hybrid DFT (HSE06) predicts that the Cr2AgS4 (001) surface (C2/m, monoclinic) (film 10.5 angstroms in thickness) (remark: doubtful) has an electron affinity of 4.76 eV.
r2SCAN+rVV10 gives the (001) surface of CaCoF4 (I41/a) (10.9 Å film) an electron affinity of 3.62 eV.
SOGGA predicts that the TaPt2Se3Te3 (010) surface (Cm, monoclinic) (film 7.7 angstroms in thickness) has an electron affinity of 4.82 eV.
DFT (PBEsol) predicts that the TlInF3 (010) surface (C2/m, monoclinic) (film 4.4 angstroms in thickness) has an electron affinity of 3.43 eV.
DFT (r2SCAN) predicts that a sheet of GeTe has an electron affinity of 3.82 eV.
HSEsol gives the (100) surface of ZnSeF (C2) (10.2 Å film) an electron affinity of 4.12 eV.
HSEsol predicts that the Cu2ZnBr4 (101) surface (I-42m, tetragonal) (film 5.0 angstroms in thickness) has an electron affinity of 3.10 eV.
HISS gives the RbTlS (11-20) surface (P3m1, trigonal) (film 8.6 angstroms in thickness) an electron affinity of 1.58 eV.
HISS predicts that the CuGePS (11-20) surface (R3m, rhombohedral) (film 7.5 angstroms in thickness) has an electron affinity of 4.59 eV.
TASK predicts that the HgZn2SSe2 (100) surface (I-4m2, tetragonal) (film 4.0 angstroms in thickness) has an electron affinity of 2.93 eV.
DFT (PBEsol) gives the (10-10) surface of Ca2CdO3 (P-3m1) (11.7 Å film) an electron affinity of 2.54 eV.
r2SCAN+rVV10 predicts that the NaGeP (11-20) surface (P63mc, hexagonal) (film 5.4 angstroms in thickness) has an electron affinity of 2.90 eV.